DFT results

Calculations on Ta5Mo4Cr (space group P4/mmm) with r2SCAN yield a V_zz at the Cr nucleus of -1.17 ×10²¹ V/m², a (V_xx − V_yy)/V_zz at the Cr site of 0.00, a magnitude of the Cr quadrupole coupling constant of 4.25 MHz and a Cr NQR frequency ν_NQR (highest line) of 2.13 MHz.
Calculations on BaSr4Au2O8 (space group I4/mmm) with r2SCAN yield a V_zz at the Ba nucleus of -4.44 ×10²¹ V/m², a (V_xx − V_yy)/V_zz at the Ba site of 0.00, a magnitude of the Ba quadrupole coupling constant of 25.4 MHz, a Ba NQR frequency ν_NQR (highest line) of 12.7 MHz, a V_zz at the Sr nucleus of 6.75 ×10²¹ V/m² and a (V_xx − V_yy)/V_zz at the Sr site of 0.03.
With r²SCAN+U, we obtain for Tl2MnF4 (space group I4/mmm) a V_zz at the Tl nucleus of -3.30 ×10²¹ V/m², a (V_xx − V_yy)/V_zz at the Tl site of 0.00, a V_zz at the Mn nucleus of -0.94 ×10²¹ V/m², a (V_xx − V_yy)/V_zz at the Mn site of 0.00, a magnitude of the Mn quadrupole coupling constant of 7.52 MHz and a Mn NQR frequency ν_NQR (highest line) of 2.26 MHz.
Calculations on Na2SiAs2 (space group Ibam) with r2SCAN yield a V_zz at the As nucleus of -16.0 ×10²¹ V/m², a (V_xx − V_yy)/V_zz at the As site of 0.98, a magnitude of the As quadrupole coupling constant of 120 MHz and an As NQR frequency ν_NQR (highest line) of 68.9 MHz.
With r²SCAN+U+rVV10, we obtain for K2TlTiBr6 (space group P-1) a V_zz at the K nucleus of 0.95 ×10²¹ V/m², a (V_xx − V_yy)/V_zz at the K site of 0.22, a magnitude of the K quadrupole coupling constant of 1.38 MHz, a K NQR frequency ν_NQR (highest line) of 0.695 MHz, a V_zz at the Tl nucleus of 5.79 ×10²¹ V/m² and a (V_xx − V_yy)/V_zz at the Tl site of 0.16.
With r2SCAN, we obtain for Zn2SiO4-V (space group Imma) a V_zz at the Si nucleus of 2.82 ×10²¹ V/m² and a (V_xx − V_yy)/V_zz at the Si site of 0.12.
Calculations on Ti4Cr2C3As3 (space group C2/c) with r2SCAN yield a V_zz at the Cr nucleus of 0.83 ×10²¹ V/m², a (V_xx − V_yy)/V_zz at the Cr site of 0.39, a magnitude of the Cr quadrupole coupling constant of 3.00 MHz and a Cr NQR frequency ν_NQR (highest line) of 1.54 MHz.
Calculations on Pd8GeSb2 (space group Immm) with r2SCAN yield a V_zz at the Ge nucleus of 7.26 ×10²¹ V/m², a (V_xx − V_yy)/V_zz at the Ge site of 0.85, a magnitude of the Ge quadrupole coupling constant of 34.4 MHz, a Ge NQR frequency ν_NQR (highest line) of 5.39 MHz, a V_zz at the Sb nucleus of 4.91 ×10²¹ V/m² and a (V_xx − V_yy)/V_zz at the Sb site of 0.79.
With r2SCAN, we obtain for Y4Cu3O4S4 (space group I-42m) a V_zz at the Y nucleus of 6.60 ×10²¹ V/m², a (V_xx − V_yy)/V_zz at the Y site of 0.09, a V_zz at the S nucleus of -5.80 ×10²¹ V/m², a (V_xx − V_yy)/V_zz at the S site of 0.48, a magnitude of the S quadrupole coupling constant of 9.73 MHz and a S NQR frequency ν_NQR (highest line) of 5.05 MHz.
With r²SCAN+rVV10, we obtain for PbLu2Se4 (space group Pnma) a V_zz at the Pb nucleus of -8.04 ×10²¹ V/m² and a (V_xx − V_yy)/V_zz at the Pb site of 0.41.
With r2SCAN, we obtain for Ca2Ni3B6 (space group Cmmm) a V_zz at the Ca nucleus of 1.60 ×10²¹ V/m², a (V_xx − V_yy)/V_zz at the Ca site of 0.55, a magnitude of the Ca quadrupole coupling constant of 1.58 MHz and a Ca NQR frequency ν_NQR (highest line) of 0.327 MHz.
Calculations on CaCl2 (space group Pbcn) with r²SCAN+rVV10 yield a V_zz at the Ca nucleus of -0.36 ×10²¹ V/m², a (V_xx − V_yy)/V_zz at the Ca site of 0.22, a magnitude of the Ca quadrupole coupling constant of 0.352 MHz, a Ca NQR frequency ν_NQR (highest line) of 0.075 MHz, a V_zz at the Cl nucleus of -4.31 ×10²¹ V/m² and a (V_xx − V_yy)/V_zz at the Cl site of 0.50.
Calculations on CeAg2Cl8 (space group C2/c) with r²SCAN+rVV10 yield a V_zz at the Ag nucleus of 5.67 ×10²¹ V/m² and a (V_xx − V_yy)/V_zz at the Ag site of 0.13.
Calculations on Rb3Cu2F7 (space group I4/mmm) with r²SCAN+U yield a V_zz at the Cu nucleus of 29.7 ×10²¹ V/m², a (V_xx − V_yy)/V_zz at the Cu site of 0.00, a magnitude of the Cu quadrupole coupling constant of 158 MHz and a Cu NQR frequency ν_NQR (highest line) of 79.1 MHz.
With r²SCAN+U+rVV10, we obtain for SrAg2MnBr8 (space group P2/m) a V_zz at the Mn nucleus of 1.00 ×10²¹ V/m², a (V_xx − V_yy)/V_zz at the Mn site of 1, a magnitude of the Mn quadrupole coupling constant of 7.98 MHz and a Mn NQR frequency ν_NQR (highest line) of 2.11 MHz.
Calculations on InGaP2S8 (space group P222) with r²SCAN+rVV10 yield a V_zz at the In nucleus of -9.73 ×10²¹ V/m², a (V_xx − V_yy)/V_zz at the In site of 0.25, a magnitude of the In quadrupole coupling constant of 182 MHz, an In NQR frequency ν_NQR (highest line) of 30.1 MHz, a V_zz at the Ga nucleus of -3.41 ×10²¹ V/m² and a (V_xx − V_yy)/V_zz at the Ga site of 0.92.